Calculations on Al3Re2W2 (I4/mmm) with r2SCAN, at 300 K with vibrations yield a mean atomic volume at T = 300 K (r²SCAN, lattice vibrations included) of 14.78 Å³ per atom.
With r2SCAN+U, we obtain for W2SrO6 (Pbcn) (remark: the magnetic order is undecided) a maximum local magnetic moment of 0.38 μ_B, a saturation magnetisation μ_0M_s of 0.20 T and an energy by which FM order is favored over the best competing order of 0.0 meV per magnetic atom.